{"compound": "L12 Co3V", "method": "SevenNet-0 (machine-learned potential)", "lowest optical phonon at the zone centre (negative if imaginary) [cm⁻¹]": 101.9}
{"compound": "orthorhombic ZnNiLa2", "space_group": "Amm2, no. 38", "system": "P = 4.5 GPa", "method": "GGA-PBEsol", "lowest optical phonon at the zone centre (negative if imaginary) [cm⁻¹]": 60.70}
{"compound": "Ba2Sr2P2O", "space_group": "I4/mmm", "method": "r2SCAN meta-GGA", "lowest optical phonon at the zone centre (negative if imaginary) [cm⁻¹]": 55.32}
{"compound": "monoclinic ordered In0.5Ga0.25Al0.25Sb", "space_group": "Pm, no. 6", "method": "PET-MAD-S 1.6 (machine-learned potential)", "lowest optical phonon at the zone centre (negative if imaginary) [cm⁻¹]": 33.13}
{"compound": "CdB2O4", "space_group": "Cccm", "method": "SevenNet-l3i5 (machine-learned potential)", "lowest optical phonon at the zone centre (negative if imaginary) [cm⁻¹]": -28.37}
{"compound": "cubic InNi4Ge3", "space_group": "Im-3m, no. 229", "method": "GGA-PBEsol", "lowest optical phonon at the zone centre (negative if imaginary) [cm⁻¹]": -48.07}
{"compound": "orthorhombic CdCaSrAsSb", "space_group": "Cmc2_1, no. 36", "system": "-2% [100] uniaxial strain", "method": "GGA-PBEsol", "lowest optical phonon at the zone centre (negative if imaginary) [cm⁻¹]": 49.85}
{"compound": "tetragonal Mn8Pd", "space_group": "I4/mmm, no. 139", "system": "same cell size and shape as PdNi8", "method": "r2SCAN meta-GGA", "remark": "doubtful: a missing or small moment may come from starting with too little spin, or none", "lowest optical phonon at the zone centre (negative if imaginary) [cm⁻¹]": 115.7}
{"compound": "tetragonal ordered Ta0.5Nb2.5In", "space_group": "I4/mmm, no. 139", "method": "HSE06 hybrid DFT", "lowest optical phonon at the zone centre (negative if imaginary) [cm⁻¹]": 86.20}
{"compound": "rhombohedral Ga2N", "space_group": "R-3m, no. 166", "method": "GGA-PBEsol", "lowest optical phonon at the zone centre (negative if imaginary) [cm⁻¹]": 42.54}
{"compound": "monoclinic ordered Hf0.5Ti0.5NbC2", "space_group": "P2/m, no. 10", "method": "GGA-PBEsol", "lowest optical phonon at the zone centre (negative if imaginary) [cm⁻¹]": 155.5, "electron-phonon coupling constant λ": 0.539, "electrons' mean free path at 300 K [nm]": 5.764}
{"compound": "trigonal Zn6S3Se2Te", "space_group": "P3m1, no. 156", "system": "under biaxial strain of +1.5% in the (0001) plane, other dimensions fixed", "method": "r2SCAN meta-GGA", "lowest optical phonon at the zone centre (negative if imaginary) [cm⁻¹]": 33.24}
{"compound": "cubic Al4LaY", "space_group": "F-43m, no. 216", "method": "GGA-PBEsol", "lowest optical phonon at the zone centre (negative if imaginary) [cm⁻¹]": 131.3}
{"compound": "rhombohedral IrMo3Zr2", "space_group": "R-3m, no. 166", "method": "r2SCAN meta-GGA", "lowest optical phonon at the zone centre (negative if imaginary) [cm⁻¹]": 110.7}
{"compound": "cubic CuSc3O", "space_group": "Pm-3m, no. 221", "method": "vdW-DF-C09", "lowest optical phonon at the zone centre (negative if imaginary) [cm⁻¹]": 117.1}
{"compound": "BaB2SiS6", "space_group": "P1", "method": "HSE06 hybrid DFT", "lowest optical phonon at the zone centre (negative if imaginary) [cm⁻¹]": 79.00}
{"compound": "rhombohedral ordered Sc0.4In0.4Ga0.2N", "space_group": "R3m, no. 160", "method": "GGA-PBEsol", "lowest optical phonon at the zone centre (negative if imaginary) [cm⁻¹]": 76.81, "mean electronic relative permittivity": 9.356, "lattice thermal conductivity across the c axis at 300 K [W/(m K)]": 5.683, "long-wavelength refractive index (mean over directions)": 3.059}
{"compound": "HfPdAgIn", "space_group": "F-43m", "method": "PET-OMAD-S (machine-learned potential)", "lowest optical phonon at the zone centre (negative if imaginary) [cm⁻¹]": 100.2}
{"compound": "rhombohedral zinc indium sulfide", "space_group": "R3m, no. 160", "system": "+0.5% isotropic strain within the (0001) plane", "method": "PET-OMAD-S+D3(BJ) (machine-learned potential)", "lowest optical phonon at the zone centre (negative if imaginary) [cm⁻¹]": 31.94}
{"compound": "Hf3ZrO8", "space_group": "P2/m", "method": "GGA-PBEsol", "lowest optical phonon at the zone centre (negative if imaginary) [cm⁻¹]": 77.03, "mean electronic relative permittivity": 4.879, "mean lattice thermal conductivity at 300 K [W/(m K)]": 15.46, "mean lattice thermal conductivity at 300 K with a single isotope of each element [W/(m K)]": 15.56, "long-wavelength refractive index (mean over directions)": 2.209}
{"compound": "monoclinic AgRh2La2", "space_group": "P2/m, no. 10", "system": "under biaxial strain of +2.4% in the (001) plane, other dimensions fixed", "method": "r2SCAN meta-GGA", "lowest optical phonon at the zone centre (negative if imaginary) [cm⁻¹]": 38.52}
{"compound": "tetragonal GaSrP", "space_group": "P4/nmm, no. 129", "method": "SevenNet-l3i5 (machine-learned potential)", "lowest optical phonon at the zone centre (negative if imaginary) [cm⁻¹]": -51.62}
{"compound": "rhombohedral SnCdSSe", "space_group": "R-3m, no. 166", "method": "GGA-PBEsol", "lowest optical phonon at the zone centre (negative if imaginary) [cm⁻¹]": 48.81}
{"compound": "monoclinic GaB3PAs3", "space_group": "Cm, no. 8", "method": "PET-OMat-S (machine-learned potential)", "lowest optical phonon at the zone centre (negative if imaginary) [cm⁻¹]": 85.37}